Calculated properties

formula; symmetry; theory; resistivity–mean free path product along the worst axis [×10⁻¹⁶ Ω m²]; spin polarization of the current [%]
Sr2ZnAl; P2_1/m, no. 11; r²SCAN; 60.5; 23